Calculated properties

PET-OMAD-S (machine-learned potential) run on GaAlAs2 in P3m1 finished: average volume per atom = 22.8 Å³/atom
PET-MAD-S 1.6 (machine-learned potential) run on ordered Ba0.25Sr0.75F2 in No. 12 finished: ΔHf = -4.25 eV atom⁻¹
GGA-PBE run on GeSi5 in No. 156, -1% biaxial strain in the (0001) plane finished: unit-cell parameter a = 3.848 Å, length of lattice vector c = 19.33 Å, ρ_calc = 2.855 g/cm3, avg. NN distance rNN = 2.369 Å, distance from germanium to the closest atom in its first coordination shell = 2.382 Å, longest Ge bond length in the first coordination shell = 2.438 Å
r²SCAN run on strontium aluminum tantalate in No. 123, at 4 GPa finished: average volume per atom = 11.8 Å³/atom
GGA-PBE run on γ-titanium monohydride in No. 131, at 2.5 GPa finished: D(E) averaged from about 0.2 eV below to about 0.2 eV above EF = 0.580 states/eV per atom, average vF = 2.455 10⁵ m/s
rev-vdW-DF2 run on Mo3ReS8 in Imm2 finished: D(E) averaged from about 0.4 eV below to about 0.4 eV above EF = 0.260 states/eV per atom
CHGNet 0.3.0 (machine-learned potential) run on Cu2ZnO4 in No. 141, +1% biaxial strain in the (110) plane finished: total energy per atom referenced to zero strain = 0.198 meV per atom, mean in-plane stress σ∥ (positive = tensile) = 0.205 GPa
HSE06@PBE run on AlBP2 in Amm2 finished: theoretical Eg = 1.09 eV